Calculated properties

According to r2SCAN+U, orthorhombic NaV<sub>2</sub>O<sub>5</sub> in Pmn2<sub>1</sub>, no. 31 has a Pugh's ratio B/G of 1.52, a longitudinal elastic wave velocity (v<sub>l</sub>) of 5.54 km s⁻¹, a transverse elastic wave velocity v<sub>t</sub> of 3.28 km s⁻¹, an average sound speed v<sub>avg</sub> of 3.63 km s⁻¹, a Θ<sub>D</sub> of 469 K and a κ<sub>L</sub>,min of 1.3 W/mK.

According to r2SCAN meta-GGA, rhombohedral Ti<sub>5</sub>Al<sub>2</sub>C<sub>2</sub>N in R-3m, no. 166 (remark: metallic, and in good metals electrons carry most of the heat) has a Pugh's ratio B/G of 1.26, a longitudinal elastic wave velocity (v<sub>l</sub>) of 8.95 km s⁻¹, a transverse elastic wave velocity v<sub>t</sub> of 5.56 km s⁻¹, an average sound speed v<sub>avg</sub> of 6.13 km s⁻¹, a Θ<sub>D</sub> of 779 K and a κ<sub>L</sub>,min of 2.0 W/mK.

At the r2SCAN+rVV10 level, triclinic C<sub>14</sub>H<sub>12</sub>O<sub>4</sub> in P-1, no. 2 shows a Pugh's ratio B/G of 2.81, a longitudinal elastic wave velocity (v<sub>l</sub>) of 4.40 km s⁻¹, a transverse elastic wave velocity v<sub>t</sub> of 2.16 km s⁻¹, an average sound speed v<sub>avg</sub> of 2.42 km s⁻¹, a Θ<sub>D</sub> of 347 K and a κ<sub>L</sub>,min of 1.1 W/mK.

According to r2SCAN meta-GGA, tetragonal Ca<sub>2</sub>Pt<sub>7</sub>CuP<sub>3</sub> in I-4m2, no. 119 (remark: metallic, and in good metals electrons carry most of the heat) has a Pugh's ratio B/G of 3.08, a longitudinal elastic wave velocity (v<sub>l</sub>) of 4.39 km s⁻¹, a transverse elastic wave velocity v<sub>t</sub> of 2.09 km s⁻¹, an average sound speed v<sub>avg</sub> of 2.35 km s⁻¹, a Θ<sub>D</sub> of 275 K and a κ<sub>L</sub>,min of 0.73 W/mK.

At the r2SCAN meta-GGA level, monoclinic Ni<sub>3</sub>TeSe in P2<sub>1</sub>/m, no. 11 (remark: metallic, and in good metals electrons carry most of the heat) shows a Pugh's ratio B/G of 2.15, a longitudinal elastic wave velocity (v<sub>l</sub>) of 4.16 km s⁻¹, a transverse elastic wave velocity v<sub>t</sub> of 2.23 km s⁻¹, an average sound speed v<sub>avg</sub> of 2.49 km s⁻¹, a Θ<sub>D</sub> of 294 K and a κ<sub>L</sub>,min of 0.76 W/mK.

At the r2SCAN+U level, Sr2MnAsO6 in I4/m shows a Pugh's ratio B/G of 1.75, a longitudinal elastic wave velocity (v<sub>l</sub>) of 6.88 km s⁻¹, a transverse elastic wave velocity v<sub>t</sub> of 3.92 km s⁻¹, an average sound speed v<sub>avg</sub> of 4.36 km s⁻¹, a Θ<sub>D</sub> of 575 K and a κ<sub>L</sub>,min of 1.6 W/mK.

According to r2SCAN meta-GGA, monoclinic YIn<sub>3</sub>S<sub>6</sub> in P2<sub>1</sub>/m, no. 11 has a Pugh's ratio B/G of 2.29, a longitudinal elastic wave velocity (v<sub>l</sub>) of 4.84 km s⁻¹, a transverse elastic wave velocity v<sub>t</sub> of 2.54 km s⁻¹, an average sound speed v<sub>avg</sub> of 2.85 km s⁻¹, a Θ<sub>D</sub> of 304 K and a κ<sub>L</sub>,min of 0.71 W/mK.

At the r2SCAN+rVV10 level, monoclinic Cr<sub>2</sub>ZrTe<sub>4</sub> in C2/m, no. 12 (remark: metallic, and in good metals electrons carry most of the heat) shows a Pugh's ratio B/G of 1.71, a longitudinal elastic wave velocity (v<sub>l</sub>) of 3.95 km s⁻¹, a transverse elastic wave velocity v<sub>t</sub> of 2.26 km s⁻¹, an average sound speed v<sub>avg</sub> of 2.51 km s⁻¹, a Θ<sub>D</sub> of 252 K and a κ<sub>L</sub>,min of 0.53 W/mK.